Calculated properties

CaHf3B8 in No. 191 / r2SCAN meta-GGA / net magnetization: 0.0 μB/atom